Calculated properties

amorphous InGaZnO₄ generated with a cooling rate of 270 K/ps, O atom (bonded to 1 In, 1 Ga and 1 Zn; to 2 In, 1 Ga and 1 Zn without the defect; 1.85 Å from the defect) at interstitial H (charge -1; as a hydroxyl; nearest metals Zn at 2.3 Å, In at 2.5 Å, In at 2.6 Å, In at 2.7 Å and In at 2.9 Å) / DFT-r2SCAN (remark: not checked against measurements; a learned potential made the glass; metals trap two of the electrons, and in HSE06 such forms are almost never as stable as charge +1; without the cell's charged background, about 0.2 eV higher per unit of positive charge; with the core hole its sign may differ) / initial-state O 1s binding-energy shift (relative to its element's mean in the defect-free film): -0.14 eV / initial-state O 1s binding-energy shift (relative to the same atom without the defect): -1.06 eV
amorphous In2O3, O atom (bonded to 3 In; to 4 In without the defect; 1.99 Å from the defect) at an O vacancy (charge +2; the missing O was bonded to 4 In; nearest metals In at 2.0 Å, In at 2.4 Å, In at 2.5 Å, In at 2.7 Å and In at 3.2 Å) / DFT-r2SCAN (remark: not checked against measurements; a learned potential made the glass; includes a lasting rearrangement of the glass; without the cell's charged background, about 0.2 eV higher per unit of positive charge; with the core hole its sign may differ) / initial-state O 1s binding-energy shift (relative to its element's mean in the defect-free film): -0.20 eV / initial-state O 1s binding-energy shift (relative to the same atom without the defect): 0.01 eV
amorphous In-Ga-Zn oxide (In:Ga:Zn = 2:1:1), O atom (neighbours Ga at 1.87 Å (which has 5 O), Ga at 1.89 Å (4 O), In at 2.12 Å (5 O)), defect-free, quenched sample 2 / DFT-r2SCAN (remark: not checked against measurements; a learned potential made the glass) / initial-state O 1s binding-energy shift (relative to its element's mean in the defect-free film): 0.14 eV
amorphous In-Ga-Zn-O (In:Ga:Zn = 1:3:6), O atom (bonded to 2 In and 2 Zn; 3.16 Å from the defect) at an O vacancy (charge 0; the missing O was bonded to 2 In, 1 Ga and 1 Zn; nearest metals Zn at 1.8 Å, In at 1.8 Å, Ga at 2.3 Å, In at 2.6 Å and Zn at 3.3 Å) / DFT-r2SCAN (remark: not checked against measurements; a learned potential made the glass; it may ionize in a larger cell; with the core hole its sign may differ) / initial-state O 1s binding-energy shift (relative to its element's mean in the defect-free film): 0.33 eV / initial-state O 1s binding-energy shift (relative to the same atom without the defect): 0.03 eV